DFT results

monoclinic ZrO2 (space group P21/c), Cl on O's site, charge +1, on the O site with 3 Zr at 2.05 to 2.16 Å, atom: Zr with 6 O at 2.04 to 2.25 Å and 1 Cl at 2.63 Å, 2.6 Å from the defect / DFT-r2SCAN / ground-state q_Bader(Zr) 2.63 e / Bader charge difference Δq of Zr (defective minus pristine crystal) -0.03 e